DFT results

## the reaction Mo(N(CH3)2)* → Mo* + N(CH3)2* on Mo(110) precovered with 10.7 O per nm², 1.12 nm² cell
RPBE//rev-vdW-DF2 results
remark: the layer rearranges into a higher form than its reference, and a lower one may exist; the layer has a lower arrangement that the search missed; the barrier may be too high, as the path starts above the reactants' lowest state
energy barrier for the surface reaction from the adsorbed initial state: 1.74 eV

## surface dissociation step SiF3* + * → SiF2* + F* on Co/Si-terminated CoSi(100)
r²SCAN+rVV10//rev-vdW-DF2 results
remark: the same calculation in rev-vdW-DF2 missed its lab check; the slab's lower magnetic state isn't used
energy barrier for the surface reaction from the adsorbed initial state: 0.69 eV